ωB97M-V//r²SCAN+rVV10 run on clean (2×2)-reconstructed GaN(0001) with gallium adatoms, reaction SiH4(g) → SiH3* + H* (dissociative adsorption; SiH3 goes to the Ga adatom and H to the Ga rest atom) at an adatom and the nearest rest atom (bare Ga and bare Ga), periodic surface cell, 1.05 nm² (remark: r2SCAN+rVV10 missed its lab check on barriers; other bonds change too) finished: surface reaction barrier from the adsorbed reactant, E_act = 0.45 eV, ΔETS with reactants at infinite separation as reference = -0.13 eV, maximum uphill energy along the reaction pathway, from any state to any later one = 0.45 eV
PBE0-D3(BJ)/SMD//B3LYP-D4 run on Si-N cleavage in SiH2(NH2)-NHSiH3 (cluster model of H-rich nitride or polysilazane, etchant: HF2⁻, solvent: water), explicit solvation by 3 further H2O, 1 mol dm⁻³ etchant, by an associative mechanism (remark: this method missed its lab check) finished: Gibbs free energy of the reactant complex relative to the separated reactants at 25 °C = 21.0 kJ/mol, ΔG‡(TS1) vs. separated reactants (Si–F formation, 25 °C) = 38.7 kJ/mol, relative Gibbs energy of intermediate 1 (adduct, 25 °C, separated reactants = 0) = -31.0 kJ/mol, Gibbs free energy change ΔG on going from the separated reactants to the second TS (Si–F bond formation) at 25 °C = 16.4 kJ/mol, free energy of intermediate 2 (an adduct) with respect to the isolated reactants at 25 °C = -5.2 kJ/mol, ΔG‡ for H transfer via TS3 measured from the separated reactants at 25 °C = 3.0 kJ/mol
rev-vdW-DF2 run on the reaction CH3CO* → CH3* + CO* on Co(0001) (remark: this method missed its lab check) finished: barrier height from the adsorbed reactant to the transition state = 0.86 eV
r²SCAN+rVV10 run on a free-standing (110) film of 8 cation layers cut from tetragonal (P42/nmc) ZrO2, indexed on a 3.6 × 3.6 × 5.2 Å cell, with 2 H2O taken up on each face per 26 Å² cell (remark: not checked against measurements) finished: diagonal component of the surface stress tensor along the 5.08 Å cell edge (tension positive) = -0.69 N/m, surface stress ⊥ 5.08 Å cell edge (+ tensile, − compressive) = 0.24 N/m, magnitude of the shear component of the surface stress along the 5.08 Å axis = 0.01 N/m
HISS run on an N vacancy near the interface of Si3N4 on the polar faces of GaN, 1.5 Å into the amorphous Si3N4 from interface 1, the Ga face, (0001), of GaN against Si3N4, total charge +2, reaction: H in the N vacancy → the vacancy + H on a nearby anion (remark: one path at one site in one model; not checked against measurements) finished: energy barrier from the initial state to the transition state = 1.65 eV, reverse reaction barrier = 2.53 eV, reaction energy (negative = exothermic) = -0.88 eV
hybrid DFT (HSE06) run on silver bismuthate (#148), r2SCAN-relaxed structure (remark: its Fermi surface is small, so slight doping could change this greatly; this method found a gap on its coarse mesh, which may be false) finished: a-axis ρ₀λ figure of merit in the constant-mean-free-path approximation = 1750 ×10⁻¹⁶ Ω m², ρ₀λ product along c (constant mean free path approximation) = 1720 ×10⁻¹⁶ Ω m², ρλ (constant λ, from direction-averaged σ) = 1740 ×10⁻¹⁶ Ω m²
r²SCAN ΔSCF on r²SCAN+rVV10 geometries run on adsorbate-free Ir(111), Cl atom (in Cl2In; bonded to In) of reacted InCl3 (split into Cl2In (on Ir) and Cl (on Ir)), coverage = 0.98/nm2 (remark: not checked against measurements; other products may be lower; a charge-transfer final state, so the main line may lie higher) finished: ΔEB(Cl 2p3/2) relative to In-bonded Cl in InCl3 gas with the surface's pre-adsorption work function added = -2.50 eV, final-state effect on the Cl 2p3/2 core-electron binding energy shift from Cl bonded to In in gaseous InCl3, with energy scales aligned by adding the adsorbate-free surface's work function = -2.01 eV
scalar-relativistic LDA run on neutral P atom interacting with a neutral Ta atom in vacuum, lowest potential curve found, separated-atom asymptote set to zero (remark: not checked against measurements) finished: V(r = 0.6 Å) = 829.3 eV, V(r = 0.7 Å) = 485.7 eV, V(r = 0.8 Å) = 299.4 eV
DFT-PBEsol run on β-Si3N4(0001) with 6.0 NH2 and 6.0 NH per nm², band of the antisymmetric N-H stretch of hydrogen-bonded NH2 bonded to two Si (one mode per cell) at the reacting site after the step N-MoCl4* + NH3 → N-MoCl3(NH2)* + HCl (earlier: MoCl5 binds at N-H and loses Cl as HCl; one surface proton had also moved), 1.5 nm² cell (remark: not checked against measurements; the product may have lower forms) finished: absolute IR intensity A per cell (E-field perpendicular to the surface) = 0.1 km/mol
scalar-relativistic ωB97M-V run on an isolated pair of neutral He and Cr atoms, lowest electronic state found, relative to the separate atoms (remark: not checked against measurements) finished: V(r = 0.6 Å) = 74.62 eV, V(r = 0.7 Å) = 47.13 eV, V(r = 0.8 Å) = 30.21 eV, V(r = 0.9 Å) = 19.29 eV, V(r = 1 Å) = 12.27 eV, V(r = 1.1 Å) = 7.814 eV
ωB97M(2)//PBE0-D3(BJ) run on gas-phase reaction RuF3 → RuF2 + F (remark: not checked against measurements; spin-orbit coupling is treated only roughly) finished: ΔrH(298 K) = 315.7 kJ/mol
HSE06 (partly with r²SCAN force constants) + T-matrix and Boltzmann transport run on zinc-blende gallium arsenide (#216), B substituting for Ga (B_{Ga}), zero net charge (remark: the same calculation in r2SCAN missed its lab check) finished: lattice thermal conductivity at room temperature for a defect concentration of 1 × 10¹⁷ cm⁻³ = 46.2 W m⁻¹ K⁻¹, κph (T = 300 K, n_def = 1 × 10¹⁸ cm⁻³) = 45.9 W m⁻¹ K⁻¹, lattice thermal conductivity κl (300 K, 1e19 defects/cm³) = 43.8 W m⁻¹ K⁻¹, κL at room temperature with 1 × 10²⁰ defects/cm³ = 33.0 W m⁻¹ K⁻¹, phonon thermal conductivity at room temperature and a defect density of 1 × 10²¹ cm⁻³ = 15.9 W m⁻¹ K⁻¹
rev-vdW-DF2 run on in-layer Fe interstitial defect in free-standing ML 2H-MoSe2 (remark: the same atoms are lower as another defect; such values missed their lab check) finished: donor level (+/0) above Ev = 0.48 eV, donor level (+/0) below Ec = 1.01 eV, charge-state transition energy E(+1/0) on the absolute vacuum scale = -5.05 eV, acceptor level (0/−) above Ev = 0.99 eV, acceptor level (0/−) below Ec = 0.51 eV, charge-state transition energy E(0/-1) on the absolute vacuum scale = -4.55 eV
HSE06-D3(BJ)//r²SCAN+rVV10 run on fluorinated m-HfO2(-111) with 18.3 F/nm², reaction Hf(hfac)* + F* + Hhfac(g) → Hf(hfac)2* + HF(g) at a top Hf atom (originally bonded to already come out onto the surface, 6.3 Å from its site, and has 6 F), rebuilt surface, 1.31 nm² simulation cell (remark: not checked against measurements; crowded by its periodic images; the surface has many rebuilt forms, and lower ones may exist; the surface is metastable, as it has a lower form) finished: reaction energy of the ligand uptake step = -0.94 eV
r²SCAN+rVV10 run on initially bare bixbyite In2O3(111) surface at an adsorbed HF coverage of 3.4 nm⁻², 1.78 nm^2 surface supercell (remark: a rebuilt layer, which a real surface needn't reach) finished: ⟨q_Bader⟩, added H, CN_O = 1 = 0.62 e, mean length of the H-O bonds formed by added H with O coordination number 1 = 0.976 Å
r²SCAN+rVV10 run on clean TiN(100), MoCl5 adsorbed on a full inhibitor layer of HCOOH (bound by HCOOH → CHO2* + ½ H2; 5.6 per nm²), less one molecule per cell,, simulation cell cross-section 1.78 nm² (remark: not checked against measurements) finished: ΔE_ads for the molecularly adsorbed state (negative = stable) = -2.97 eV
HSE06 ΔSCF on r²SCAN geometries run on amorphous In-Ga-Zn-O (In:Ga:Zn = 1:3:6), In atom (neighbours O at 2.05, 2.13, 2.13, 2.17 and 2.19 Å; nearest metal Zn at 2.91 Å), melt-quench model no. 1, without defects (remark: not checked against measurements; a learned potential made the glass) finished: indium 3d core-level binding energy minus its mean value in the film without defects = -0.08 eV
scalar-relativistic LDA run on neutral Ga atom interacting with a neutral Ag atom in vacuum, lowest potential curve found, separated-atom asymptote set to zero (remark: not checked against measurements) finished: V(r = 0.7 Å) = 661.3 eV, V(r = 0.8 Å) = 404.4 eV, V(r = 0.9 Å) = 254.1 eV, V(r = 1 Å) = 161.0 eV, V(r = 1.1 Å) = 100.7 eV, V(r = 1.2 Å) = 62.33 eV
HSE06 on r²SCAN+rVV10 geometries run on sphalerite-type Zn0.67Mg0.33O with Ti occupying 2.08% of the cation sublattice and compensating vacancies occupying 2.08% of it, fully relaxed Zn30Mg16TiO48 supercell, one special quasi-random structure (remark: this method missed its lab check) finished: theoretical E_gap (counting any defect levels) = 2.8 eV
r²SCAN-D4/SMD//B3LYP-D4 run on aqueous cleavage of the Ge-S bond of Ge(OH)3-SGeH3 (a cluster model of sulfur-passivated germanium) by H3PO4, explicit solvation by 3 further H2O, 1 mol dm⁻³ etchant, by an associative mechanism (remark: this method missed its lab check) finished: Gibbs free energy barrier at 25 °C (largest rise from the reactants or any preceding minimum) = 70.0 kJ/mol, log10 of the Eyring rate constant per bond (s⁻¹) at 25 °C and 1 M etchant = 0.5
rev-vdW-DF2//r²SCAN+rVV10 run on initially bare NiSi(010), in the setting Pnma, whose b is the shortest axis, after adsorbing 7.1 Cl per nm², removal of one surface atom as SiCl4(g), 1.13 nm² cell (remark: not checked against measurements; a rebuilt layer, which a real surface needn't reach; an upper bound; the starting surface has a lower form) finished: energy of removal at the most favourable site found, using surface ligands where any are needed = 2.59 eV
r²SCAN-D4/SMD//B3LYP-D4 with no outer waters run on aqueous conversion of [Bi(NH3)6(H2O)]³⁺ (capped octahedral, singlet) to [Bi(NH3)6]³⁺ (octahedral, singlet), water in the balanced reaction taken as liquid (remark: not checked against measurements) finished: ΔG°(25 °C) = 1.7 kJ/mol
DFT (r2SCAN) run on Cl substituting for Ni at the metastable form of the coincidence interface of NiAl(110) with N-terminated wurtzite AlN(000-1), solute at the most open of the Ni sites, 0.93 nm² of interface per solute, matching 8:11 surface unit cells, rotated 12.4°, AlN at 3.7% and -2.7% strain (remark: not checked against measurements; an idealized interface, with no sites tried inside the AlN; the clean interface may be only metastable) finished: bulk-to-segregation-site energy difference for the solute, substitutional in bulk NiAl as reference (negative = exothermic segregation) = -3.21 eV
DFT (r2SCAN) run on zinc-blende indium phosphide, F substituting for P (F_{P}), charge state 0, optimized geometry with off-center F, similar to an interstitial-vacancy complex (remark: rough, as an atom is too loosely held to be harmonic) finished: longitudinal force constant between F and each of the 2 nearest In atoms neighboring it or its starting site = 3.9 eV/Å², longitudinal spring constant between fluorine and its 3rd nearest indium atom among the neighbors of its relaxed and initial positions = -0.2 eV/Å², longitudinal spring constant between fluorine and its 4th nearest indium atom among the neighbors of its relaxed and initial positions = -0.2 eV/Å²